DFT results

- LaAuAl intermetallic [P-62m], fixed LaNiAl cell: r2SCAN+rVV10+SOC (remark: doubtful) density of states within about 0.2 eV of the Fermi energy 0.293 states/eV per atom
- CsRbKSb [F-43m]: PET-MAD-S 1.6+D3(BJ) (machine-learned potential) longitudinal sound velocity vl (polycrystalline) 2.613 km/s, speed of sound (shear waves, polycrystal) 1.523 km/s, Debye temperature from elastic constants 146.7 K
- Co4Rh intermetallic [I4/m], under biaxial strain of +1% in the (001) plane: DFT-PBEsol (remark: without LO-TO splitting) highest phonon wavenumber at q = 0 (without LO–TO splitting) 242 cm^-1
- indium gallium aluminum nitride (InGa4AlN6) [P3m1]: TASK CBM effective mass 0.23 m0